First-principles data

DFT-PBEsol gives Si substituting for Ga (8-fold site) in Y2Pt4NiGa3 in C222 (1 in 9) a density of states within about 0.4 eV of the Fermi level of 0.560 states/eV per atom.